According to DD-PBE0 on HSE06 geometries, the silicon-scandium pair (Si$_\text{C}$–Sc$_\text{Si}$) in 4H-silicon carbide (4H polytype, charge 0, spin 1/2, on the quasi-cubic site of C and the quasi-cubic site of Si, about C3v symmetry, nucleus: Si with 4 C at 1.88 to 1.96 Å, 6.77 Å from the atom with the most spin) (remark: the isotropic part lacks core polarization) has an isotropic ²⁹Si hyperfine coupling a of -11.2 MHz and an axial ²⁹Si hyperfine coupling b (A∥ = a + 2b) of -1.35 MHz.